Task: estimate the DFT (PBEsol) result for the WRuO4 (010) surface (Cmmm) (6.8 Å film).
Answer: density of states within about 0.2 eV of the Fermi level 0.548 states/eV per atom

Q: What does DFT (PBE) give for the (010) surface of Ag3O4 (P21/c) (13.8 Å film)?
A: The density of states within about 0.2 eV of the Fermi level is 0.575 states/eV per atom.

Q: What does r2SCAN meta-GGA give for the (001) surface of lautite (CuAsS) (8.0 Å film)?
A: The density of states within about 0.2 eV of the Fermi level is 0.544 states/eV per atom.

Q: What does DFT (PBE) give for TaSi2 (I4/mmm)?
A: The density of states within about 0.2 eV of the Fermi level is 0.283 states/eV per atom.